HNEt2 adsorbed on Ru(0001), with a full layer of H in fcc hollows, coverage 0.99 per nm², intact by r2SCAN+rVV10 → shortest bond length between an N atom of the adsorbate and an Ru atom of the surface 2.73 angstrom, maximum change in C–N bond length upon adsorption 0.018 angstrom, maximum change in C–H bond length upon adsorption -0.012 angstrom